Formula & Theory & Remark & E$_{segr}$ vs the same defect in bulk WSi$_2$ (<0 = bound) [eV] \\
\hline
diffusion of the interstitial C along the (114)[1-10] symmetric tilt grain boundary in C11b WSi2 & r²SCAN & not checked against measurements & -2.94 \\